Computed values

compound & symmetry & system & theory & remark & result \\
\hline
BrRe3Se4 & #14 & - & r²SCAN+rVV10 & - & ΔHf -0.5 eV/atom \\
AlMgO4Sc & #160 & - & r2SCAN & - & magnetization M 0.0 μB/atom \\
LiGe2As3 & Cc & (13-1) surface & r²SCAN+rVV10 & may be polar & surface formation energy 0.7 J m-2 \\
Ag3Bi2Rb3 & #166 & - & r²SCAN+rVV10 & - & ΔHf -0.3 eV/atom \\
hexagonal diamond Si & #194 & - & r2SCAN & - & magnetization M 0.0 μB/atom \\
ordered Mg0.25Cd0.25Zn0.5S & #121 & - & r2SCAN & - & density 3.79 g/cc; energy relative to competing phases 25 meV atom⁻¹; E_coh 3.28 eV/atom \\
RbS2Sc & #194 & - & HSE06 & - & computed band-gap energy 2.8 eV \\
Ba5Pd6 & #65 & (010) surface plane & r2SCAN & - & r²SCAN adsorption energy of H -0.56 eV; r²SCAN adsorption energy of O -0.71 eV; r2SCAN adsorption energy of H relative to that of O 0.15 eV \\
BiO3Tm & #161 & - & HSE06 & - & ΔHf -2.4 eV/atom \\
Pt3Se4 & R-3m & - & vdW-DF-cx & - & ΔHf -0.3 eV/atom \\
LaCu3O4 & Pm-3n & - & r2SCAN & - & density 6.89 g/cc; energy relative to competing phases 65 meV atom⁻¹; E_coh 4.95 eV/atom; N(EF) 0.34 per eV per atom \\
Cu6GaO8 & Fm-3m & neutral O vacancy, O-rich & r2SCAN & - & defect formation energy 1.9 eV \\